First-principles data

## AgCd₃(101̄0) (P6̄m2, hexagonal)
r2SCAN results
surface energy per unit area: 0.57 J/m2

## ZnInAlGeSb₄(121) (I4̄, tetragonal)
r2SCAN results
surface energy per unit area: 0.58 J/m2

## Rb₆PdGe₄Cl₂₄(111̄) (C2/m, monoclinic)
r2SCAN+rVV10 results
surface energy per unit area: 0.15 J/m2

## LiSc3C (Pm-3m), (211) surface
r2SCAN results
surface energy per unit area: 1.47 J/m2